We ran HSE on a Sn-for-P substitution (Sn_P) (site 4 of 5) in Al2In4P5Sb (space group P1) (on 1 of 10 sublattice sites) (remark: doubtful: a missing or small moment may come from starting with too little spin, or none) and found that its calculated widest DOS gap near the Fermi level EF is 0.616 eV, its total spin moment ms of the cell is 0.000 Bohr magnetons and its largest local magnetic moment (spin contribution) is 0.000 Bohr magnetons.
We ran AM05 on a Lu-for-Y substitution (Lu_Y) in NiRuY2 (space group P4/mmm) (on 1 of 16 sublattice sites) (remark: doubtful: it includes the strain energy of another functional's geometry) and found that its energy of substitution is -0.26 eV.
We ran HSE on the (001) facet of Au2LaNi (space group Cmcm) (slab thickness = 15.0 Å) (remark: doubtful: it includes the strain energy of another functional's geometry) and found that its surface formation energy is 1.13 J/m2.
When a sheet of AgHS (space group Aem2) (2 layers) is calculated with rVV10, the calculated lowest direct bandgap is 1.962 eV.